formula & case & theory & remark & vertical transition level for charge +2 to +1 above the VBM of 4H-SiC [eV] & E(q = +1, geometry of q = +2) − E(q = +1, relaxed geometry) [eV] & vertical transition level for charge +1 to +2 above the VBM of 4H-SiC [eV] & E(q = +2, geometry of q = +1) − E(q = +2, relaxed geometry) [eV] & offset ΔQ of the potential energy minima in the configuration coordinate diagram, +2/+1 [amu^½ Å] \\
\hline
C vacancy near the interface of SiO2 on 4H-SiC(11-20) & 3.8 Å into the 4H-SiC from interface 1, at a site bonded to 4 Si & HSE06 & one site in one model; this method missed its lab check & 1.96 & 0.45 & 0.86 & 0.65 & 1.9 \\